DFT results

CaGa2TeO6 (space group C2/c), holes by r2SCAN + SOC => Seebeck coefficient at 300 K (doping 1e+18 per cm³) 751 μV/K, Seebeck coefficient at 300 K (doping 1e+19 per cm³) 553 μV/K, Seebeck coefficient at 300 K (doping 1e+20 per cm³) 355 μV/K, Seebeck coefficient at 300 K (doping 1e+21 per cm³) 164 μV/K
antifluorite magnesium germanide by DFT (r2SCAN) => mean phonon frequency (Mg) 219 cm-1, mean phonon frequency (Ge) 152 cm-1
Ti2Si (space group I4/mcm, No. 140) by DFT (r2SCAN) => mean phonon frequency (Ti) 234 cm-1, mean phonon frequency (Si) 340 cm-1
ScZr2 (space group Cmcm, No. 63) by DFT (r2SCAN) => resistivity rise at 300 K 0.36 % per K, resistivity at 77 K 8.4 μΩ cm, resistivity of 8nm wire along best of three axes at 300 K 71 μΩ cm, current weighted mean free path at 300 K 3.9 nm, Drude lifetime at 300 K 9.7 fs, electronic thermal conductivity by Wiedemann Franz at 300 K 14 W/(m K)
zirconium molybdate (ZrMo2O8) (space group C2/m, No. 12), electrons in the conduction band by HSE06 + SOC => highest power factor over relaxation time (with a coefficient of at least 100 microvolt per K, 300 K) 7.1 ×10¹⁰ W/(m K² s)
WC-type tantalum nitride, valence-band holes by HSE06 + SOC => highest power factor over relaxation time (300 K) 2.3 ×10¹⁰ W/(m K² s), highest power factor over relaxation time (600 K) 8.9 ×10¹⁰ W/(m K² s), highest power factor over relaxation time (900 K) 20 ×10¹⁰ W/(m K² s)
Ta3N5 (space group Cmcm), electrons by r2SCAN + SOC => Seebeck coefficient at 300 K (doping 1e+18 per cm³) -474 μV/K, Seebeck coefficient at 300 K (doping 1e+19 per cm³) -280 μV/K, Seebeck coefficient at 300 K (doping 1e+20 per cm³) -117 μV/K, Seebeck coefficient at 300 K (doping 1e+21 per cm³) -31 μV/K
TiMo2AlC2 (space group P63/mmc, No. 194) by DFT (r2SCAN) => electron phonon coupling lambda 0.57, three lowest branches share of lambda 22 %, superconducting temperature 3.4 K, superconducting temperature anisotropic 3.7 K, superconducting temperature by McMillan's formula 3.9 K, superconducting temperature by Allen and Dynes formula 4.0 K
dihafnium selenide (Hf2Se) (space group P63/mmc, No. 194) by DFT (r2SCAN) => highest phonon energy 28 meV
ZnCoP2O7 (space group P21/c) by r2SCAN+U => rms displacement along one axis at 298 K (Zn) 0.084 Å, rms displacement along one axis at 298 K (Co) 0.077 Å, rms displacement along one axis at 298 K (P) 0.066 Å, rms displacement along one axis at 298 K (O) 0.091 Å
MgZn2(AsO4)2 (space group P21/c, No. 14), valence-band holes by HSE06 + SOC => highest power factor over relaxation time (300 K) 17 ×10¹⁰ W/(m K² s), highest power factor over relaxation time (600 K) 18 ×10¹⁰ W/(m K² s), highest power factor over relaxation time (900 K) 17 ×10¹⁰ W/(m K² s)
tungsten sulfoselenide (WSeS) (space group P-3m1, No. 164) by HSE06 + SOC => undoped Seebeck coefficient with scattering by density of states (900 K) 442 μV/K
barium orthothiophosphate (Ba3P2S8) (space group P-3m1, No. 164) by r2SCAN and r2SCAN+rVV10 (remark: has imaginary modes) => electronic permittivity 4.83, refractive index 2.20, birefringence 0.023, reflectance below the gap 0.140, electronic polarisability 44.1 Å³ per formula unit, highest polar longitudinal frequency 634 cm-1
CrCoPt2 (space group P4/mmm) by DFT (r2SCAN) => highest mode slope 2.5 cm-1/GPa, highest mode Gruneisen parameter 1.93, least Gruneisen parameter of modes from 50 cm-1 1.9, bulk modulus 195 GPa
BaMo4O8(PO4)2 (space group I-42m, No. 121), valence-band holes by HSE06 + SOC => Seebeck coefficient at 300 K (doping 1e+18 per cm³) 674 μV/K, Seebeck coefficient at 300 K (doping 1e+19 per cm³) 476 μV/K, Seebeck coefficient at 300 K (doping 1e+20 per cm³) 279 μV/K, Seebeck coefficient at 300 K (doping 1e+21 per cm³) 101 μV/K
Zn2(SeO3)F2 (space group Pnma, No. 62), at 600 kelvin by DFT (r2SCAN) => frequency below which heat is carried in 100 nm grains (50%) 59 cm-1, frequency below which heat is carried in 100 nm grains (90%) 384 cm-1
KFeS2 (space group C2/c) by r2SCAN and HSE06 => electronic permittivity 4.51, ionic permittivity 3.79, refractive index 2.12, birefringence 0.525, reflectance below the gap 0.129, electronic polarisability 12.9 Å³ per formula unit
SrAlH5 (space group Pbcm, No. 57), valence-band holes by r2SCAN + SOC => Seebeck coefficient at 900 K (doping 1e+18 per cm³) 769 μV/K, Seebeck coefficient at 900 K (doping 1e+19 per cm³) 571 μV/K, Seebeck coefficient at 900 K (doping 1e+20 per cm³) 379 μV/K, Seebeck coefficient at 900 K (doping 1e+21 per cm³) 213 μV/K
TbAuGe (space group P63mc, No. 186) by r2SCAN + SOC (remark: The undoped crystal's own electrons and holes change the coefficient by 10 μV/K or more up to 10²⁰ per cm³ at 300 K, up to 10²⁰ at 600 K and up to 10²⁰ at 900 K, and the second set's often at heavier doping and lower temperature too. Those values, of which some even have their sign reversed, hang on the overlap, and on giving electrons and holes the same relaxation time. r2SCAN can close a real gap. In the DFT code and without spin-orbit coupling, HSE06 gives these bands no gap) => undoped conductivity over relaxation time (a, 300 K) 35 ×10¹⁸ per Ω m s, undoped conductivity over relaxation time (a, 600 K) 40 ×10¹⁸ per Ω m s, undoped conductivity over relaxation time (a, 900 K) 47 ×10¹⁸ per Ω m s, undoped conductivity over relaxation time (c, 300 K) 12 ×10¹⁸ per Ω m s, undoped conductivity over relaxation time (c, 600 K) 16 ×10¹⁸ per Ω m s, undoped conductivity over relaxation time (c, 900 K) 22 ×10¹⁸ per Ω m s
LaMgAuP2 (space group P3m1, No. 156) by r2SCAN + SOC (remark: The undoped crystal's own electrons and holes change the coefficient by 10 μV/K or more up to 10¹⁸ per cm³ at 600 K and up to 10¹⁹ at 900 K, and the second set's often at heavier doping and lower temperature too. Those values hang on the gap, and on giving electrons and holes the same relaxation time. r2SCAN usually makes a gap too narrow. HSE06 gives these bands a gap of 0.81 eV) => undoped carriers of each sign (300 K) 4.5e+14 per cm³, undoped carriers of each sign (600 K) 3.2e+17 per cm³, undoped carriers of each sign (900 K) 3.9e+18 per cm³
BaAl4O7 (space group Pnma, No. 62), at 600 kelvin by DFT (r2SCAN) => median free path (heat carriers) 0.99 nm, median speed (heat carriers) 1.9 km/s, median lifetime (heat carriers) 0.54 ps
La2Mo2O9 (space group P1) by DFT (r2SCAN) => highest polar longitudinal frequency 956 cm-1
Fe5Pt3 (space group Cmmm, No. 65) by DFT (PBEsol) => resistivity at 300 K (a) 6.3 μΩ cm, resistivity at 300 K (b) 5.3 μΩ cm, resistivity at 300 K (c) 5.2 μΩ cm
NaGdMgWO6 (space group P21) by r2SCAN and HSE06 (remark: signs depend on the cell's orientation) => piezoelectric strain coefficient (d34) 6.4 pC/N, piezoelectric strain coefficient (d36) 0.1 pC/N
aluminum iodate (Al(IO3)3) (space group P63, No. 173) by DFT (r2SCAN) => highest phonon frequency 845 cm-1, highest longitudinal phonon frequency at gamma 843 cm-1, mean phonon frequency 378 cm-1, Debye temperature of the mean phonon frequency 726 K, widest phonon gap 133 cm-1, zero point energy 70.4 meV/atom
Ba2Ca2BiSbS (space group I4mm, No. 107), electrons in the conduction band by HSE06 + SOC => Seebeck coefficient at 600 K (doping 1e+18 per cm³) -425 μV/K, Seebeck coefficient at 600 K (doping 1e+19 per cm³) -244 μV/K, Seebeck coefficient at 600 K (doping 1e+20 per cm³) -97 μV/K
β-iron tetraphosphide, at 600 kelvin by DFT (r2SCAN) => frequency below which heat is carried (50%) 130 cm-1, frequency below which heat is carried (90%) 245 cm-1
TlCuHfS3 (space group Cmcm) by DFT (r2SCAN) => energy above hull 0.0 meV/atom, cohesive energy 4.70 eV/atom, density 7.00 g/cm³, formation energy with spin-orbit coupling -1.137 eV/atom
FeAl(BO3)2 (space group R-3, No. 148), at 600 kelvin by r2SCAN+U => median free path (heat carriers) 17 nm, median speed (heat carriers) 5.0 km/s, median lifetime (heat carriers) 3.1 ps
MgCd4S5 (space group I-4, No. 82) by r2SCAN+rVV10 => mean phonon frequency (Mg) 262 cm-1, mean phonon frequency (Cd) 99 cm-1, mean phonon frequency (S) 250 cm-1
Sn3Te4 (space group R-3m, No. 166) by r2SCAN+rVV10 => highest phonon frequency 167 cm-1, mean phonon frequency 89 cm-1, Debye temperature of the mean phonon frequency 171 K, widest phonon gap 12 cm-1, zero point energy 16.5 meV/atom, isochoric specific heat at 298 K 0.198 J/(g K)
BaLaBS4 (space group P21/m) by DFT (r2SCAN) => mean phonon frequency (Ba) 80 cm-1, mean phonon frequency (La) 106 cm-1, mean phonon frequency (B) 549 cm-1, mean phonon frequency (S) 234 cm-1